Computed values

[DD-PBE0 on HSE06 geometries] cubic In2O3, Zn on the In site complexed with Zn on the In site, charge -1, spin 1/2, on the In site with 6 O at a mean 2.18 Å and the In site with 6 O at a mean 2.19 Å, about C1 symmetry, nucleus: Zn with 6 O at 2.07 to 2.25 Å, part of the defect, 2.07 Å from the atom with the most spin (remark: this charge is never the stable one; the sign means little, as η is near 1): quadrupole coupling constant of ⁶⁷Zn = 10.3 MHz
[DFT-HSE06] ZnO, Os on the Zn site, charge +3, spin 1/2, about Cs symmetry, nucleus: Zn with 4 O at 1.95 to 2.08 Å, 3.43 Å from the atom with the most spin: quadrupole coupling constant of ⁶⁷Zn = 14.9 MHz, nuclear quadrupole coupling asymmetry η = 0.19, atomic spin population (Voronoi partitioning) = 0.006 electrons, atomic s spin population ρ_s (PAW sphere) = 0.002 electrons, spin-up minus spin-down p occupation in the atom's PAW sphere = 0.003 electrons, N_d↑ − N_d↓ in the atom's PAW sphere = 0.002 electrons
[r2SCAN on HSE06 geometries] wurtzite AlN (P63mc), Ca on Al's site next to Zn on Al's site, charge -1, spin 1/2, about Cs symmetry, nucleus: Zn with 4 N at 1.99 to 2.03 Å, part of the defect, 2.03 Å from the atom with the most spin: quadrupole coupling constant of ⁶⁷Zn = 15.8 MHz, atomic spin population (Voronoi partitioning) = 0.023 electrons
[DFT-HSE06] beta-Ga2O3 (C2/m), Mg on Ga's site next to Zn on Ga's site, charge 0, spin 1, on the Ga site with 4 O at a mean 1.84 Å and the Ga site with 6 O at a mean 2.00 Å, about C1 symmetry, nucleus: Zn with 4 O at 1.86 to 2.01 Å, part of the defect, 1.98 Å from the atom with the most spin (remark: the ground state is unsure): quadrupole coupling constant of ⁶⁷Zn = -30.2 MHz, nuclear quadrupole coupling asymmetry η = 0.25, atomic spin population (Voronoi partitioning) = 0.007 electrons, atomic s spin population ρ_s (PAW sphere) = -0.007 electrons, spin-up minus spin-down p occupation in the atom's PAW sphere = -0.011 electrons, N_d↑ − N_d↓ in the atom's PAW sphere = 0.024 electrons